HSE06+TS (on r²SCAN+rVV10's structures) predicts that monoclinic TeBr (No. 12) (scheme: MBD, parts: chains) has an interchain E<sub>b</sub> (HSE06+TS) of 147 meV/Å.

DFT (r2SCAN) predicts that rhombohedral ordered Ga<sub>0.5</sub>Al<sub>0.5</sub>As<sub>0.5</sub>P<sub>0.5</sub> (No. 160) has a calculated band gap E<sub>g</sub> of 1.69 eV.

DFT (r2SCAN) predicts that hexagonal Zr<sub>6</sub>CoAl<sub>2</sub> (No. 189) has a shear elastic modulus of 58 GPa and a modulus of elasticity in tension of 148 GPa.

ab initio molecular dynamics (r²SCAN, at a learned potential's melting point) gives monoclinic Er<sub>3</sub>NiSi<sub>3</sub> (No. 12) a solid-phase volume V<sub>s</sub> at the calculated T<sub>m</sub> (AIMD) of 20.30 Å3/atom.